Crystal  System  Theory  Shortest bond from adsorbate W to surface Cu [Å]  Largest change in W-F bond length on adsorption [Å]  Largest change in W-O bond length on adsorption [Å]
WOF4 adsorbed on bare Cu(111)  coverage 1.14 per nm², intact  r²SCAN+rVV10  3.40  0.016  0.000